GW (G0W0@HSE06) gives Ag₂HgGeSe₂Te₂ in C2, no. 5 a theoretical band gap of 0.8 eV.
HSE06 hybrid DFT gives Nb₄Mo₃Ni₂ in P3̄m1, no. 164 (ε = -2.25% along [11̄00], all other strain components zero) a theoretical band gap of 0.0 eV.
r2SCAN meta-GGA gives Zr2WTi2C5 in R-3m (R-3m order with 25% unlike pairs) a theoretical band gap of 0.0 eV.
HSE06 hybrid DFT gives cadmium metavanadate (CdV₂O₆) in Amm2, no. 38 a theoretical band gap of 3.4 eV.
HSE06 hybrid DFT gives VRe in P21/m (+3% shear strain between [010] and [100]) a theoretical band gap of 0.0 eV.
PBEsol+SOC gives ReCoGe in P6̄2m, no. 189 a theoretical band gap of 0.0 eV.
optB88-vdW predicts that Cu₂HfP₂ in P3̄m1, no. 164 has a theoretical band gap of 0.0 eV.
r2SCAN meta-GGA predicts that Mo4W5 in P-3m1 has a theoretical band gap of 0.0 eV.